DFT results

Calculations on the reaction GeH3* → GeH2* + H* (decomposition of an adsorbed fragment; the group's H moves to a surface Si atom that is three or more bonds from its site, and its Ge atom bonds to a surface Si atom that is two bonds from its site) at the two atoms of one dimer (Si-GeH3 and Si-H) on clean Si(001)-(2×1) apart from the reaction site (lateral cell area of 2.36 nm²) with r2SCAN+rVV10 (remark: the path was followed in a higher electronic state) yield a zero-point vibrational contribution to the energy of reaction of 0.01 eV.
Calculations on the reaction Cl* + H* → HCl(g) (recombinative desorption) at neighbouring atoms of two dimers in one row (Ge-Cl and Ge-H) on otherwise hydrogen-covered Ge<sub>0.875</sub>Sn<sub>0.125</sub>(001)-(2×1) surface, epitaxially strained to the Ge lattice parameter (−1.9%) (lateral cell area of 2.56 nm²) with r2SCAN+rVV10 (remark: one random arrangement of the alloy) yield a difference in zero-point energy between the separated products and the reactant state (products minus reactant) of -0.06 eV.